First-principles data

According to DFT (PBEsol), rock-salt SrO (ε$_{biax}$ = -1% in the (001) plane) has a density of 5.194 g/cm³, a mean distance to the nearest neighbour of 2.536 Å, a shortest distance from Sr to its first shell of neighbours of 2.536 Å, a longest distance from Sr to its first shell of neighbours of 2.575 Å and a strain normal to the (001) plane of 0.546 %. Experiment gives unstrained SrO (rock-salt, Fm-3m) a density of 5.1 g/cm³.